Calculated properties

Q: What does transition-state theory on ωB97M-V//r²SCAN+rVV10 give for the etch step (*O)(*Si)(*SiH)SiF + HF(g) → (*O)(*SiH)SiF2 + *SiH (HF breaking the Si-Si back bond; O inserted in one of its back bonds) on Si(100)-(2×1), with one H on each dimer atom (1.18 nm² cell) (remark: r2SCAN+rVV10 missed its lab check on barriers)?
A: The log10 of the rate of crossing the barrier in s⁻¹ (from the gas at 1 Torr, per free site, 25 °C) is -19.9, the log10 of the rate of crossing the barrier in s⁻¹ (from the gas at 1 Torr, per free site, 250 °C) is -10.0, the log10 of the rate of crossing the barrier in s⁻¹ (from the gas at 1 Torr, per free site, 600 °C) is -4.7, the log10 of the rate constant of crossing the barrier in s⁻¹ (from the adsorbed state, 25 °C) is -16.2, the log10 of the rate constant of crossing the barrier in s⁻¹ (from the adsorbed state, 250 °C) is -3.9 and the log10 of the rate constant of crossing the barrier in s⁻¹ (from the adsorbed state, 600 °C) is 2.7.

Task: estimate the transition-state theory on ωB97M-V//r²SCAN+rVV10 with a CCSD(T) cluster correction result for the etch step (*O)SiF3 + CF2(g) → SiF3-CF2-*O (CF2 inserting into the Si-O back bond; once the site has reacted with 1 HF) on α-quartz SiO2(0001) with 9.7 geminal silanols per nm² (1.44 nm² cell) (remark: r2SCAN+rVV10 missed its lab check on barriers; a higher saddle may lie on the way).
Answer: log10 of the rate of crossing the barrier in s⁻¹ (from the gas at 1 Torr, per free site, 25 °C) -25.9, log10 of the rate of crossing the barrier in s⁻¹ (from the gas at 1 Torr, per free site, 250 °C) -15.1, log10 of the rate of crossing the barrier in s⁻¹ (from the gas at 1 Torr, per free site, 600 °C) -9.2, log10 of the rate constant of crossing the barrier in s⁻¹ (from the adsorbed state, 25 °C) -20.4, log10 of the rate constant of crossing the barrier in s⁻¹ (from the adsorbed state, 250 °C) -7.6 and log10 of the rate constant of crossing the barrier in s⁻¹ (from the adsorbed state, 600 °C) -0.9